DFT results

Calculations on Ti_Nb in NbS (P3̄m1) (sublattice concentration 1/18) with HSE06 yield a substitution energy E_sub of -1.1 eV.
With rMS-RPBEl, we obtain for Nb6MnAl (Pm-3) a DOS within ~0.4 eV of E_F of 0.720 states/eV per atom.